First-principles data

With r²SCAN, we obtain for monoclinic Ag4ZnP12 (silver zinc phosphide) (P2_1/c) a volumetric mass density of 4.51 g/cm3, a decomposition energy ΔEd (compound minus competing phases) of 26 meV per atom and an atomization energy per atom of 3.23 eV per atom.

Calculations on orthorhombic LiAl3Si6 (lithium aluminum silicide) (Pmma) with r²SCAN yield a mean atomic volume of 18.4 Å3/atom.

Calculations on cubic Al4 O12 Si3 (I-43d) with HSE06 yield a magnetic moment of 0.00 μB per atom.

Calculations on orthorhombic intermetallic Zr2TiPd (Cmcm) with r²SCAN yield an electron velocity at the Fermi level of 2.20 10⁵ m/s.

With phonons alone in r2SCAN, at 300 K, we obtain for hexagonal MgTiB4 (magnesium titanium boride) (P6/mmm) (spin-orbit: if heavy) an electron-phonon resistivity ρe-ph at room temperature of 8.21 micro-ohm cm and an electronic mean free path ℓ at room temperature from r²SCAN, with any spin–orbit coupling correction included of 30.2 nm.

With r2SCAN's bands fitted to HSE06's (with spin-orbit coupling), we obtain for hexagonal magnesium telluride (P-6m2) a band gap Eg used in the calculation (HSE06 including spin–orbit interaction, overlap counted as negative) of -0.46 eV.

Calculations on monoclinic F2 O2 Sc1 Y1 (P2_1) with r²SCAN yield a volumetric mass density of 4.40 g/cm3 and an atomization energy per atom of 6.72 eV per atom.

With r²SCAN, we obtain for trigonal intermetallic Rb3Au3Zn4(10-12) (P-3m1) an E_vac − EF of 2.93 eV.

With r²SCAN, we obtain for triclinic B4 La3 O12 Sc1 (P-1) a magnetic moment of 0.00 μB per atom.

Calculations on hexagonal YSc3V2B12 (yttrium scandium vanadium boride) (P6/mmm) with r²SCAN yield a calculated electronic band gap of 0.00 eV.

Calculations on orthorhombic cesium tungstate (Pnma) with r²SCAN yield a mean atomic volume of 23.5 Å3/atom.

Calculations on the (100) face of monoclinic CaCo2O4 (calcium cobalt oxide) (P2_1/m) (spin polarisation off) with r2SCAN+rVV10 yield a surface energy γ of 1.98 J m⁻².

Calculations on rhombohedral Ge3 Hf3 O16 Rb3 Ta1 (R3m) with r2SCANh yield a calculated min. direct gap of 5.35 eV and a volumetric mass density of 4.44 g/cm3.

Calculations on alpha-NaVO3 (C2/c) with r2SCAN+rVV10 yield a rigidity modulus of 21 GPa and an elastic modulus (E) of 53 GPa.

With r²SCAN, we obtain for trigonal YZr2N3 (yttrium zirconium nitride) (P-3m1) a formation energy from the elements of -1.93 eV per atom.

With r²SCAN, we obtain for rhombohedral Be7 N6 Si1 (R-3m) a formation energy from the elements of -1.23 eV per atom.